Calculated properties

compound, space group, case, functional, remark, result
"amorphous mixed oxide of indium, gallium and zinc in the atomic proportions 2:3:1", -, "O atom (bonded to 2 In and 1 Ga; 3.71 Å from the defect) at an O vacancy holding one H (charge -1; as H on metal; the missing O was bonded to 2 In and 2 Ga; nearest metals Ga at 1.8 Å, In at 2.4 Å, Ga at 2.5 Å, In at 3.1 Å and In at 3.3 Å)", r2SCAN meta-GGA, "not checked against measurements; a learned potential made the glass; it may ionize in a larger cell; metals trap two of the electrons, and in HSE06 such forms are almost never as stable as charge +1; without the cell's charged background, about 0.2 eV higher per unit of positive charge; with the core hole its sign may differ", "initial-state O 1s core-level binding energy shift relative to the O average in the defect-free film 0.01 eV; O 1s binding energy shift without final-state effects, relative to the same atom in the absence of the defect 0.02 eV"
"SiO2 (amorphous, OH surface density 4.1/nm²)", -, "etch step (*O)SiCl3 + Cl2(g) → *OCl + SiCl4(g) (Cl2 breaking the last Si-O back bond; once the site has reacted with 2 HCl), 1.45 nm² slab cell, reaction at the Si with starting bonds of 1.61 Å to O and 2.01, 2.03 and 2.04 Å to Cl, of which the 1.61 Å one is cleaved", HSE06-D3(BJ)//r2SCAN+rVV10, "one patch of a glass that a learned potential made; one site of one small amorphous model; the surface is metastable, as it has a lower form", "computed thin-slab bandgap (before the etch step, surface states included) 7.50 eV; E_HOMO (slab, before reaction, vs. vacuum) -9.00 eV; E_LUMO − E_vac of the slab before reaction -1.50 eV"
"transfer of one hydrogen atom from CH3CH2OH* to the surface, leaving CH2CH2OH*, on Ir(111) initially covered with 1.9 EtCp groups/nm²", -, simulation cell of 1.61 nm² in the surface plane, RPBE//rev-vdW-DF2, any barrier to entering the layer is left out, energy of the activated complex relative to the reactant in the gas phase 1.30 eV
the transition state of the gas-phase ligand exchange RuOF4 + AlH(CH3)2 → RuH(O)F3 + Al(CH3)2F, -, singlet path, ωB97X-D3(BJ), -, Al···F separation in the nascent bond 2.07 Å; Mayer bond index for the forming Al-F bond 0.23
"5-atom Ni cluster on hydroxylated monoclinic HfO2(-111), with 2.3 terminal OH and 2.3 bridging OH per nm²", -, not reacted with the substrate, DFT (PBEsol), the same calculation in r2SCAN+rVV10 missed its lab check, "total energy difference, heaped or upright configuration minus flat-lying configuration -0.56 eV"
wurtzite AlN, -, "S(N)-Ti(Al), charge +1, spin 1/2, about Cs symmetry, nucleus: Al with 3 N at 1.85 to 1.86 Å and 1 S at 2.21 Å, 3.79 Å from the atom with the most spin, mean of 2 alike", PBEsol on HSE06 geometries, the isotropic part lacks core polarization, isotropic component of the aluminum-27 hyperfine interaction 14.8 MHz; axial part b of the aluminum-27 hyperfine interaction (A∥ = A_iso + 2b) 1.63 MHz
product complex (PC) for the ligand exchange InCl3(g) + SiF4(g) → InCl2F(g) + SiClF3(g), -, S = 0, ωB97M-V//ωB97X-D3(BJ), not checked against measurements, ΔH(298 K) relative to separated reactants 74.8 kJ/mol
ZrO2 (Pca2₁), -, "(011) thin film, -2% biaxial misfit strain, collective polarization reversal with the roles of the polar and spacer layers interchanged", r2SCAN+rVV10, -, transition-state cell volume normalised by the number of cation sites 33.36 Å3; computed E_g (at the transition state) 4.61 eV
cubic O3Y2, "Ia-3, No. 206", "Zr(Y) defect, charge 0, spin 1/2, on the Y site with 6 O at a mean 2.28 Å, about C3 symmetry, nucleus: O with 4 Y at 2.24 to 2.31 Å, 4.09 Å from the atom with the most spin, mean of 3 alike", DD-PBE0 on HSE06 geometries, -, isotropic part of the ¹⁷O hyperfine tensor -8.16 MHz; electron–nuclear dipolar coupling constant T for ¹⁷O (A∥ = A_iso + 2T) -1.87 MHz; e²qQ/h for ¹⁷O -0.80 MHz; local spin population from Voronoi analysis 0.034 electrons
perovskite SrTiO3 with 4 Sr replaced by Ba in a supercell of 8 formula units, -, "one quasi-random cell, (110) film clamped to the lattice of SrRuO3, space group Ama2, pseudocubic axes a ≤ b, single domain at 0 K and fixed strain", r2SCAN+rVV10 with PBEsol's Born charges and ε∞, "this method missed its lab check; functionals give different space groups; for one orientation of the dopants; seems to include a switch that may be irreversible; the cell is polar, so this may be a frozen ferroelectric's response; omits the quantum motion that keeps real SrTiO3 non-polar", out-of-plane ε_r between E = −1 and +1 MV/cm 349; out-of-plane induced polarization at 1 MV/cm (stiffer sense) 4.99 μC cm⁻²; out-of-plane energy storage density at 1 MV/cm (stiffer polarity) 2.36 J/cm³
interstitial-type In defect near the boundary of non-crystalline HfO2 on non-crystalline InGaZn4O7, -, "2.7 Å into the amorphous HfO2 from interface 1, bonded to 5 O at charge +3, bonded to 2 Hf + 3 O at charge +1", HSE06 hybrid DFT, one site in one model; one charge is only metastable; not converged with the cell's size; this method missed its lab check; includes rebonding, configuration-coordinate difference ΔQ between the +3 and +1 charge states 27.6 amu^½ Å
the reaction CH3CH2CH2CH* → CH3CH2CH2C* + H* on Al/Cu-terminated η2-CuAl(001) (axes b < c < a), -, -, harmonic transition-state theory on r2SCAN+rVV10//rev-vdW-DF2, the same calculation in rev-vdW-DF2 missed its lab check on barriers, "200 °C forward rate constant, log10(k/s⁻¹) -1.3; 300 °C forward rate constant, log10(k/s⁻¹) 1.2; 400 °C forward rate constant, log10(k/s⁻¹) 3.1; log10 of the reverse rate constant in s⁻¹ at 300 °C, per site at unit coverages 3.9"
amorphous In-Zn mixed oxide with a molar In-to-Zn ratio of 1:5, -, "Zn atom (neighbours O at 1.93, 1.95 and 2.02 Å; H at 1.75 Å; nearest metal Zn at 2.67 Å; 1.75 Å from the defect) at an O vacancy with one H 3.3 Å away (charge 0; as H on metal; the missing O was bonded to 4 Zn; the metals nearest to the vacant site are In at 1.8 Å, Zn at 2.0 Å, Zn at 2.1 Å, In at 2.5 Å and Zn at 3.4 Å)", r2SCAN meta-GGA, not checked against measurements; a learned potential made the glass; it may ionize in a larger cell; the isotropic part lacks core polarization; this form is never the stable one in HSE06, contact hyperfine coupling to the Zn-67 nucleus -10.6 MHz; ⁶⁷Zn hyperfine principal value (smallest in magnitude) -8.1 MHz; principal ⁶⁷Zn hyperfine coupling constant of intermediate magnitude -11.3 MHz; principal value of A(⁶⁷Zn) with the largest magnitude -12.6 MHz
A-La2O3, -, Pt(La) defect, r2SCAN with HSE06 band edges, "spin-orbit coupling matters here, and is left out; less sure for a partly filled d or f shell; r2SCAN misplaces the host's 4f levels; the host's gap may be too narrow", (3-/1-) charge transition level above the VBM 3.33 eV; (3-/1-) charge transition level below the CBM 1.95 eV
rearranged form of amorphous Al2O3 with F, -, "one impact of a neutral 15 eV Ar atom, incident along the normal, aimed at a point 0.1 Å from the highest atom, which is F, on a line that passes 0.07 Å from F 1.3 Å above the top and 0.98 Å from Al at the top, slab at 0 K, depths below the host's highest atom, negative above it", r2SCAN molecular dynamics, "one trajectory, not a mean; a learned potential made the glass", projectile depth position (t = 105.2 fs) -1.34 Å; projectile depth position (t = 147.1 fs) -0.90 Å; projectile depth position (t = 188.8 fs) -0.76 Å; projectile depth position (t = 229.9 fs) -0.95 Å; projectile depth position (t = 313.9 fs) -1.66 Å; projectile depth position (t = 355.9 fs) -2.04 Å
cubic BN, -, "C(B)-Mg(B), charge -2, C1 symmetry, local vibrational mode: the only one", HSE06 at r2SCAN's lattice, may lie within the host's longitudinal optical band, harmonic wavenumber ν̃ 1377 cm⁻¹
protolysis reaction Ga(CH3)3(g) + CH3C(O)OH(g) → Ga(CH3C(O)O)(CH3)2(g) + CH4(g), -, -, transition-state theory with Eckart tunneling on CCSD(T)//ωB97X-D3(BJ), "the same calculation in ωB97M-V missed its lab check on rates; overstated, as the saddle lies below the reactants; its basis overbinds saddles with such heavy atoms, so the barrier is probably too low", log10(k_∞/cm³ molecule⁻¹ s⁻¹) at 100 °C -11.4; log10(k_∞/cm³ molecule⁻¹ s⁻¹) at 200 °C -12.1; log10(k_∞/cm³ molecule⁻¹ s⁻¹) at 300 °C -12.5; log10(k_∞/cm³ molecule⁻¹ s⁻¹) at 400 °C -12.8
cubic Mo, "Im-3m, No. 229", "(100) cleavage through a layer of interstitial C, 2.52 C atoms/nm² (1 per 4 primitive surface cells), charge-neutral supercell, cleaved between atomic layers 1.58 Å apart", r2SCAN+rVV10 on r2SCAN geometries, not checked against measurements; r2SCAN probably overstates the clean faces' magnetism, "change in relaxed ideal work of fracture per C atom (energy at the new surface minus that in the bulk, negative if embrittling) -2.58 eV; relative shift of the relaxed separation work from the pure-crystal value -13.9 %; relaxed cleavage energy (sum over both faces) 6.44 J/m²"
wurtzite GaN, P63mc, "Fe on Ga's site next to Sn on Ga's site, charge +1, spin 5/2, about Cs symmetry, nucleus: Ga with 4 N at 1.94 to 1.95 Å, 3.17 Å from the atom with the most spin, mean of 2 alike", PBEsol on HSE06 geometries, -, ⁶⁹Ga quadrupole coupling constant 3.92 MHz; local spin population from Voronoi analysis 0.015 electrons
the reaction RuO(dmpd)* → RuO* + dmpd* on Ru(0001), -, "dmpd: 2,4-dimethylpentadienyl", harmonic transition-state theory on rev-vdW-DF2, "this method missed its lab check on barriers; close to its periodic image, so may depend on the cell's size; the barrier may be far too high, as the path may not begin at the reactant's lowest pose; the saddle is mainly another motion than the bond's breaking", "200 °C forward rate constant, log10(k/s⁻¹) 3.7; 300 °C forward rate constant, log10(k/s⁻¹) 5.3; 400 °C forward rate constant, log10(k/s⁻¹) 6.4; log10 of the reverse rate constant in s⁻¹ at 300 °C, per site at unit coverages 3.9"
Hf(CH3O) adsorbed on the Hf/N-terminated HfN(100) surface, -, -, rev-vdW-DF2, -, "shortest Hf-N distance (adsorbate Hf, surface N) 2.07 Å; d_min(Hf_ads-Hf_surf) 3.07 Å; shortest O-Hf distance (adsorbate O, surface Hf) 2.24 Å; r(C–H) within the adsorbate 1.10 Å; r(Hf–O) within the adsorbate 2.06 Å; r(C–O) within the adsorbate 1.43 Å"
oxygen vacancy near the a-Al2O3/a-SiO2 interface, -, "depth 3.2 Å in a-Al2O3 from interface 2, site with 3 Al bonds, Fermi level at the a-Al2O3 valence-band maximum, referenced to O2 molecules", r2SCAN meta-GGA, one site in one model; not converged with the cell's size; not checked against measurements, E_f (q = +1) 4.10 eV
polar o-phase (Pca21) Hf0.5Zr0.5O2(001) with RuAl(110) top and bottom contacts shorted together, -, "thickness 8 cation planes, ordered alloy, CsCl-structured RuAl at the film's in-plane lattice, abrupt single-domain model, polarization from the cubic fluorite reference, 1/2 N per outermost cation added at the top interface, P pointing up, toward the top interface", RPBE on r2SCAN+rVV10 geometries, not checked against measurements, electric field across the film thickness (negative when opposing the polarisation) -1.0 MV/cm
atomic F adsorbed on Ru/Si-terminated CsCl-type RuSi(110) precovered with 15.4 F per nm², -, simulation cell of 0.97 nm² in the surface plane, RPBE//rev-vdW-DF2, the same calculation in rev-vdW-DF2 missed its lab check on clean surfaces; the surface itself rearranges; the layer rearranges into a lower form than its reference; an adsorbed state may be short-lived; the layer has a lower arrangement that the search missed; the search may have missed a lower arrangement of the layer; may include a further rebuilding of the surface; the layer is metastable, adsorption energy (negative values indicate binding) -3.29 eV
rhombohedral AlF3, -, Ir(Al) defect, r2SCAN meta-GGA, this charge state isn't settled, "r_min(Ir–F), charge state q = +2 1.88 Å; displacement of Ir from the lattice site in charge state +2 0.01 Å; r_min(Ir–F), charge state q = +1 1.95 Å; displacement of Ir from the lattice site in charge state +1 0.01 Å; r_min(Ir–F), charge state q = 0 1.99 Å; displacement of Ir from the lattice site in charge state 0 0.01 Å"
tetragonal AlN2Ti, "I41/amd, No. 141", "Pd diffusing by the vacancy mechanism, alloy with ordered site occupancy, diffusing atom at a N lattice site, forming a pair with a missing N atom", r2SCAN meta-GGA, not checked against measurements; activation energies built on it missed their lab check, "migration energy in the (001) plane 3.81 eV; upper bound on the migration barrier for three-dimensional diffusion 4.05 eV; peak energy of the highest impurity–vacancy exchange step, measured from the most strongly bound impurity–vacancy pair 1.50 eV"
MgZnSe2, P-4m2, "Ba on Zn's site, an ordered alloy", DD-RSH-CAM, -, "r_min(Ba–Se), charge state q = +2 2.97 Å; displacement of Ba from the lattice site in charge state +2 1.53 Å; r_min(Ba–Se), charge state q = 0 3.01 Å; displacement of Ba from the lattice site in charge state 0 0.02 Å"
transition state for the gas-phase protolysis reaction WBr5 + N2H4 → W(NH2NH)Br4 + HBr, -, via the spin-doublet route, ωB97X-D3(BJ), -, imaginary-mode wavenumber (magnitude) 1077 cm⁻¹; Hirshfeld partial charge summed over the first reactant's atoms -0.34 e; integrated spin density on the atoms of reactant 1 0.99
diamond cubic Si, Fd-3m, "Pt on Si's site next to Zn on Si's site, in its lowest form at each charge", HSE06 hybrid DFT, -, "ΔE_f (q = 0) at a hydrostatic volume change ΔV/V_0 = -1.5% -23 meV; ΔE_f (q = 0) at a hydrostatic volume change ΔV/V_0 = +1.5% 14 meV; strain-induced change in formation energy of the defect in charge state 0, most favourable orientation, (001) biaxial strain of -2% -85 meV; strain-induced change in formation energy of the defect in charge state 0, most favourable orientation, (001) biaxial strain of +2% -8 meV; E_form(ε = -1%) − E_form(ε = 0), uniaxial σ ∥ [110], q = 0, lowest-energy orientation -34 meV; E_form(ε = +1%) − E_form(ε = 0), uniaxial σ ∥ [110], q = 0, lowest-energy orientation -15 meV"
initially adsorbate-free monoclinic WO3(001) after uptake of 1.8 HCl per nm², -, "reaction HCl(g) → HCl(surface, split or whole), lateral cell area of 1.08 nm²", RPBE//r2SCAN+rVV10, not checked against measurements, average reaction energy from zero to this coverage 0.04 eV; interval-averaged reaction energy (coverage from 0.9/nm² to the current coverage) -0.18 eV
amorphous-phase Ga2O3, -, "Ga atom (bonded to 5 O; 2.81 Å from the defect) at interstitial H (charge -1; as a hydroxyl; nearest metals Ga at 2.4 Å, Ga at 2.5 Å, Ga at 2.7 Å, Ga at 2.7 Å and Ga at 2.8 Å)", r2SCAN meta-GGA, such values missed their lab check; a learned potential made the glass; metals trap two of the electrons, ⁷¹Ga quadrupolar coupling constant C_Q 20.0 MHz; electric-field-gradient (EFG) asymmetry η 0.34
zinc-blende AsGa, -, "Be(Ga)-N(As), charge -1, C3v symmetry, local vibrational mode: the 3rd highest of 4", r2SCAN meta-GGA, -, Δω_harm (¹⁴N → ¹⁵N at the defect N) -4.7 cm⁻¹